First-principles data

1. La<sub>9</sub>Pd<sub>2</sub>Pt<sub>4</sub> in P1: PBE (remark: doubtful: it includes the strain energy of another functional's geometry) formation energy referenced to the R-3 phases of La<sub>3</sub>Pt<sub>2</sub> and La<sub>3</sub>Pd<sub>2</sub> -2.044 meV atom⁻¹